Calculated properties

When LiTl2TaS4 [C2] is calculated with r²SCAN+rVV10, the electron band mass is 0.87 m0.
When PtGeSe [#198] is calculated with r2SCAN, the average Bader volume per Pt atom is 20.3 Å³, the average Bader volume per Ge atom is 14.9 Å³ and the average Bader volume per Se atom is 20.5 Å³.
We ran r2SCAN on RbGdW2O8 [C2/c] and found that its W 5d orbital occupancy per atom is 3.1, its centroid of the occupied W 5d PDOS (E_VBM = 0) is -3.71 eV, its O 2p orbital occupancy per atom is 4.8 and its centroid of the occupied O 2p PDOS (E_VBM = 0) is -1.98 eV.
We ran r2SCAN on Fe7Co [#71] and found that its width of the hyperbolic region is 0.00 eV and its interband ε2 averaged over 800–2500 nm is 19.
We ran r²SCAN shifted to the HSE06 gap on CsMgPdF5 [#74] and found that its refractive index for 589 nm light polarised parallel to the a-axis is 1.56, its refractive index at 589 nm for light polarized along b is 1.60 and its refractive index nc at 589 nm is 1.60.
We ran r²SCAN+U on Na2NiCl2F2 [C2/m] and found that its V/N is 16.8 Å³ per atom.
When Sn3Te2I2 [#12] is calculated with r²SCAN+rVV10, the conduction-band effective mass along b is 0.18 m0, the electron effective mass m* parallel to the reciprocal axis a* is 0.31 m0 and the electron effective mass along the c axis is 1.4 m0.
We ran r2SCAN on Ti4ZnBi [#65] and found that its ρλ product along the least favorable axis is 30.0 ×10⁻¹⁶ Ω m².
When SrLaNb2O8 [#82] is calculated with r2SCAN, the d ln M/d ln V is 0.19 and the bulk modulus (K) is 89.1 GPa.
When MgGa2Te4 [#121] is calculated with r²SCAN+rVV10, the V/N is 31.6 Å³ per atom.
We ran r2SCAN on LaRhCuGa2 [P4/nmm] and found that its reflectance at 450 nm is 51 %, its reflectance at 550 nm is 58 %, its reflectance at 633 nm is 61 % and its reflectance at 650 nm is 61 %.
We ran r2SCAN on Ni4InSb [Cmcm] and found that its width of the hyperbolic region is 0.00 eV and its interband ε2 averaged over 800–2500 nm is 53.